First-principles data

compound & case & functional & remark & infrared intensity (per cell, summed over both in-plane directions) [km/mol] \\
\hline
α-cristobalite SiO2(101) with 4.9 single silanols per nm² & band of the Si-O stretch of O bonded to Ru and Si (one mode per cell) at the reacting site after the step O-H* + RuCp2 → O-Ru(C5H5)* + CpH, 1.6 nm² cell & PBEsol & not checked against measurements; the product may have lower forms; rough, from few k-points & 46 \\